First-principles data

formula; system; method; remark; energy of the exchange reaction between the bare film and HF, evolving H2O, per O replaced by 2 F (negative if exothermic) [eV]
unsupported 6-cation-layer (010) slab cleaved from ferroelectric o-ZrO2 (Pca21); polar axis [001], F-substituted surfaces, 2 O per 27 Å² on each face exchanged for 2 F apiece; LDA on r²SCAN+rVV10 geometries; "not checked against measurements; the bare film is only metastable; it may have no barrier to the lower form; only metastable"; -2.496